Computed values

compound	space group	case	functional	remark	net spin magnetisation per cell [μ_B]	maximum local spin moment [μ_B]
triclinic Ag2BaS3SeSn	P1	Mn(Ag) (site 2 of 2), 1 in 8	PBEsol	-	4.074	3.686
scheelite-type GeHfO4	-	Ru(Hf), 25% Ru	WC	-	2	1.430
trigonal Al4AsIn2P5	P3m1	Sn(In) (site 1 of 2), 12.5% Sn	PBEsol	doubtful: the moment doesn't fit the electron count, so bands are partly filled on this k-mesh	0.702	0.062
trigonal MoTe8V2W	P3m1	Va(Mo)^0, 48-atom cell	vdW-DF-cx	doubtful: the moment doesn't fit the electron count, so bands are partly filled on this k-mesh	7.494	1.128
scheelite-type MoO4Sr	I4_1/a	Hf(Sr), 1 in 4	r2SCAN	-	2	0.685
orthorhombic As3Ga6PSb2	C222	Va(Sb)^0, 24-atom cell	LDA	doubtful	0.000	0.000
monoclinic FeH2O5P	C2/c	Mn(Fe), 1 in 4	PBEsol	not the ground state; doubtful: the cell isn't fully relaxed	19	3.910
orthorhombic Ag2BiK4Sb	Amm2	Va(K)^0 (site 2 of 2), 32-atom cell	r2SCAN+rVV10	doubtful	0.499	0.078
monoclinic Ba2O3Zn	C2/c	Bi(Zn), 1 in 4	r2SCAN	-	1	0.122
BaYF5	C2/c	Se substituting for F (2-fold site), 1 in 20	PBEsol	-	1	0.685
orthorhombic CsNO3Os	Pnma	P(O) (3-fold site), 1 in 12	PBEsol	-	1	0.374
rhombohedral Li4N2Zn	R-3m	Li(Zn)^0, 28-atom cell	MS1	doubtful: the moment doesn't fit the electron count, so bands are partly filled on this k-mesh	0.711	0.138
monoclinic LaO4Ta	-	C(O) (site 3 of 4), 6.25% C	optB88-vdW	-	2	1.126
monoclinic S3Ti	P2_1/m	Co(Ti), 12.5% Co	r2SCAN	-	1	1.177
orthorhombic MgO3V	Cmcm	Nb(V), 1 in 8	r2SCAN	-	8	0.848
triclinic O5V2	P-1	Y(V) (5-fold site), 1 in 8	optB86b-vdW+U	-	0.000	0.031